Calculated properties

formula & space group & functional & result \\
\hline
La3Ce2NpN6 & C2/m, no. 12 & DFT-HSE06 & computed bandgap energy 0.00 eV \\
MgRhIn & P42/mmc & DFT-r2SCAN & 11 component of the elastic stiffness tensor in Voigt notation 174 GPa; 12 component of the elastic stiffness tensor in Voigt notation 46.1 GPa; 13 component of the elastic stiffness tensor in Voigt notation 51.7 GPa; 33 component of the elastic stiffness tensor in Voigt notation 226 GPa; 44 component of the elastic stiffness tensor in Voigt notation 46.2 GPa; 66 component of the elastic stiffness tensor in Voigt notation 29.9 GPa \\